Computed values

We ran r²SCAN+D3(BJ) on trigonal Mg2Ga2S3Te2 [P-3m1] and found that its average electron effective mass is 0.30 m₀.

We ran r²SCAN+D4 on trigonal RaInO6I [P312] and found that its average electron effective mass is 0.46 m₀.